## Cs2NdTbTe4 (P2/c)
the study of doping limits (r2SCAN, against HSE06's band edges) results
CBM energy minus n-type Fermi-level pinning energy: -0.88 eV
lowest Fermi level attainable by p-type doping, referenced to the VBM: -0.38 eV

## DyAl3C3 (R3m)
the study of doping limits (r2SCAN+rVV10, against HSE06's band edges) results
CBM energy minus n-type Fermi-level pinning energy: -1.21 eV
lowest Fermi level attainable by p-type doping, referenced to the VBM: 0.35 eV

## MoTeSe (Pnnm)
the study of doping limits (r2SCAN+rVV10, against HSE06's band edges) results
CBM energy minus n-type Fermi-level pinning energy: -1.01 eV

## Li2Mg5Ga4Te12 (Pc)
the study of doping limits (r2SCAN, against HSE06's band edges) results
CBM energy minus n-type Fermi-level pinning energy: 0.91 eV
lowest Fermi level attainable by p-type doping, referenced to the VBM: 0.83 eV
doping limit (lesser of n-type and p-type): 0.83 eV

## K3BiS3 (P213)
the study of doping limits (r2SCAN, against HSE06's band edges) results
CBM energy minus n-type Fermi-level pinning energy: 0.54 eV

## Li$_3$In$_2$AlTe$_6$ (I$\bar{4}$2d)
the study of doping limits (r2SCAN+rVV10, against HSE06's band edges) results
CBM energy minus n-type Fermi-level pinning energy: 0.63 eV

## BaY$_2$O$_4$ (Pnma)
the study of doping limits (r2SCAN, against HSE06's band edges) results
CBM energy minus n-type Fermi-level pinning energy: 0.11 eV
lowest Fermi level attainable by p-type doping, referenced to the VBM: 0.70 eV

## NaLi5Ga7AlSb2Te12 (P1)
the study of doping limits (r2SCAN, against HSE06's band edges) results
CBM energy minus n-type Fermi-level pinning energy: 0.72 eV
lowest Fermi level attainable by p-type doping, referenced to the VBM: 0.67 eV
doping limit (lesser of n-type and p-type): 0.67 eV

## Li8HgCd3S8 (Cmm2)
the study of doping limits (r2SCAN+rVV10, against HSE06's band edges) results
CBM energy minus n-type Fermi-level pinning energy: 1.10 eV

## NaLiIn2Te4 (I-4)
the study of doping limits (r2SCAN, against HSE06's band edges) results
CBM energy minus n-type Fermi-level pinning energy: 0.47 eV

## Na$_2$Al$_2$Si$_2$Te$_2$Se$_5$S (P1)
the study of doping limits (r2SCAN+rVV10, against HSE06's band edges) results
CBM energy minus n-type Fermi-level pinning energy: 0.87 eV
lowest Fermi level attainable by p-type doping, referenced to the VBM: 1.10 eV
doping limit (lesser of n-type and p-type): 0.87 eV

## Th3P4-type Zr$_3$N$_4$
the study of doping limits (r2SCAN, against HSE06's band edges) results
CBM energy minus n-type Fermi-level pinning energy: -0.10 eV
lowest Fermi level attainable by p-type doping, referenced to the VBM: 0.20 eV

## YAlI$_6$ (Fdd2)
the study of doping limits (r2SCAN+rVV10, against HSE06's band edges) results
CBM energy minus n-type Fermi-level pinning energy: 0.01 eV

## RbMgSb (P4/nmm)
the study of doping limits (r2SCAN, against HSE06's band edges) results
CBM energy minus n-type Fermi-level pinning energy: -0.34 eV

## La31IrO48 (R-3)
the study of doping limits (r2SCAN, against HSE06's band edges) results
CBM energy minus n-type Fermi-level pinning energy: 2.41 eV

## AgAu$_2$Al$_3$O$_6$ (Cmcm)
the study of doping limits (r2SCAN, against HSE06's band edges) results
CBM energy minus n-type Fermi-level pinning energy: 1.15 eV
lowest Fermi level attainable by p-type doping, referenced to the VBM: -1.70 eV